DFT results

| formula | space group | case | theory | remark | result | observed |
|---|---|---|---|---|---|---|
| Zn4HgMgTe6 | Cm | Al-on-Zn substitution (site 1 of 4), 12.5% Al | r²SCAN | - | a-axis length 16.56 Å; b lattice parameter 4.403 Å; unit-cell edge length c 10.55 Å; average bond length at the dopant site (4 nearest neighbors) 2.651 Å; volume change per atom 1.331 % | - |
| mercury sulfide | Pnma | - | r²SCAN+D3(BJ) | doubtful | enthalpy of formation -0.24 eV/atom | HgS (P3121): formation enthalpy = -58.2 kJ/mol, or -0.302 eV/atom (298 K, red form) |
| Ni3CoY2As4 | C222 | Sb-on-As substitution (site 3 of 3), 1 in 12 | r²SCAN | - | energy of substitution 0.68 eV | - |
| RhNbTaTi | P4mm | (1 1 0) surface plane, 9.0 Å film | r²SCAN | - | density of states within about 0.2 eV of the Fermi energy 1.042 states/eV per atom | - |
| ZnCoRhMn | F-43m | (1 1 0) surface plane, 6.1 Å film | r²SCAN | - | density of states within about 0.2 eV of the Fermi energy 0.625 states/eV per atom; spin polarisation near the Fermi level -23.16 %; maximum atom-resolved spin moment 4.032 Bohr magnetons | - |
| Nb2Zr4C3N3 | C2/m | neutral vacancy on the Nb sublattice, 36-atom cell, from the pure elements | BEEF-vdW | doubtful: it includes the strain energy of another functional's geometry | defect formation enthalpy ΔHf 3.78 eV | - |
| V2Mo2S5Te3 | Cm | Se-on-Te substitution (site 3 of 3), 1 in 6 | r²SCAN+D3(BJ) | - | density of states within about 0.4 eV of the Fermi energy 0.513 states/eV per atom | - |
| NiCoCa2N2 | P4_2/mnm | O-on-N substitution, 1 in 8 | r²SCAN+rVV10 | doubtful: it includes the strain energy of another functional's geometry | energy of substitution -2.46 eV | - |